crystal, theory, remark, ΔE of reaction with adsorbates at infinite separation [eV]
reaction N2* → 2 N* on Hf/N-terminated HfN(100), r²SCAN+rVV10//rev-vdW-DF2, not checked against measurements; the program warned about an electronic state, 0.79